First-principles data

compound  space group  system  theory  remark  result
Ni4AgAl5 intermetallic  P4/mmm, no. 123  -  BEEF-vdW  -  density of states within about 0.2 eV of the Fermi level 0.367 states/eV per atom
Mn2Co4Ga2C  I4/mmm  -  r²SCAN  doubtful: it relaxed to a cell whose proportions differ from the given one's by over 8%  magnetic moment 1.11 μB/atom
ZrTiPt2Si2  Pmc21  -  GGA-PBEsol  doubtful: the average over energy may be far from the value at the Fermi level itself, and can even change the other way  density of states within about 0.4 eV of the Fermi level 0.374 states/eV per atom
Ti2Co2Pd  P4/mbm  (101) surface, 5.3 Å film  GGA-PBEsol  -  work function 3.96 eV
barium gallium germanide (Ba3Ga2Ge2)  Immm, no. 71  -  GGA-PBEsol  -  density of states within about 0.2 eV of the Fermi level 0.456 states/eV per atom; shear modulus (Hill average) 22.58 GPa; Young's modulus (Hill average) 56.14 GPa; Poisson's ratio (Hill average) 0.243; longitudinal speed of sound in a polycrystal 3.472 km/s; transverse speed of sound in a polycrystal 2.023 km/s
LaOH  F-43m  (110) surface, 11.9 Å film  GGA-PBEsol  -  surface energy 0.80 J/m2
ZrRuAu2 intermetallic  P4/mmm, no. 123  -  WC  doubtful  density of states within about 0.4 eV of the Fermi level 0.244 states/eV per atom
strontium aluminum arsenide (SrAl2As2)  P63/mmc, no. 194  -  HSE  -  calculated widest gap near the Fermi level 0.673 eV; calculated gap between filled and empty levels 0.673 eV
LaYMg6 intermetallic  P4/mmm, no. 123  -  GGA-PBEsol  -  formation energy -0.10 eV/atom
potassium indium bromide (K3InBr4)  I4/mmm, no. 139  -  HSE  -  calculated band gap 3.26 eV
Nb4W3Mo4 intermetallic  -  film, in (110) orientation,, film thickness ~9 Å, plane indexed on the ordered lattice, Cr replacing the outermost W atoms  HSE  -  calculated band gap 0.00 eV
Mo3PbO8  Immm  -  GGA-PBEsol  doubtful  volume 12.3 Å³/atom
L12 PtNi3  -  Au(Pt) center, on 1 of 8 sublattice sites  BEEF-vdW  -  density of states within about 0.4 eV of the Fermi level 1.460 states/eV per atom; spin polarisation near the Fermi level -57.15 %; net spin moment of the cell 18.16 μB; largest spin moment on one atom 0.675 μB
ScAlN2  -  (001) film, about 8 Å thick ({100} on the underlying cubic axes), with Ga for the outermost Sc  GGA-PBEsol  -  mean distance to the nearest neighbour 1.970 Å; height between the outermost atoms 5.952 Å; distance from a replaced site to the nearest atom of the rest of the film 1.996 Å
In5GaTeSe5  Cm, no. 8  2D slab, 2-layer-thick film  PET-MAD-S 1.6+D3(BJ) (machine-learned potential)  -  cleavage energy 0.29 J/m2
molybdenum thallium oxide (MoTlO4)  Cmmm, no. 65  -  AM05  doubtful: it relaxed to a cell whose proportions differ from the given one's by over 8%  magnetic moment 0.00 μB/atom
potassium silver fluoride (K3Ag2F7)  Ccce, no. 68  Cu(Ag) center, on 1 of 4 sublattice sites  HSE  -  net spin moment of the cell 0.003 μB; largest spin moment on one atom 0.923 μB
Ca2GeS4  Fddd  -  r²SCAN  -  hole mass (harmonic mean over directions) 0.881 m_e
MnPt2Al4 intermetallic  R-3m, no. 166  -  r²SCAN  -  density of states within about 0.2 eV of the Fermi level 0.274 states/eV per atom; spin polarisation near the Fermi level 32.68 %; largest spin moment on one atom 3.683 μB
L12 CrPt3  -  Rh(Cr) center, on 1 of 8 sublattice sites  r2SCAN+rVV10  doubtful  density of states within about 0.4 eV of the Fermi level 1.134 states/eV per atom; spin polarisation near the Fermi level 41.45 %; net spin moment of the cell 18.35 μB; largest spin moment on one atom 3.147 μB
magnesium yttrium sulfide (MgY8S4)  C2/m, no. 12  neutral C(i) center, 26-site supercell  r²SCAN  -  density of states within about 0.4 eV of the Fermi level 0.639 states/eV per atom
Cs2Ga3 intermetallic  I4/mmm, no. 139  (101) slab, 5.8 Å thick film  GGA-PBEsol  -  surface energy 0.17 J/m2
potassium iridium sulfide (KIrS2)  R3m, no. 160  -  HSE  -  calculated widest gap near the Fermi level 2.312 eV; calculated gap between filled and empty levels 2.312 eV
La6P3As2Bi  C2/m, no. 12  neutral Xe(i) center, 36-site supercell  GGA-PBEsol  -  calculated gap between filled and empty levels 0.000 eV